When BiSb3O8 (space group C2) (+3% biaxial strain in the (001) plane) is calculated with r2SCAN, the total energy per atom referenced to zero strain is 16.76 meV per atom and the average in-plane stress (tensile positive) is 6.609 GPa.
When In5PAs2Sb2 (space group Imm2) (+1.2% shear strain between [100] and [001]) is calculated with r2SCAN, the total energy per atom referenced to zero strain is 0.467 meV per atom and the shear stress component is 0.413 GPa.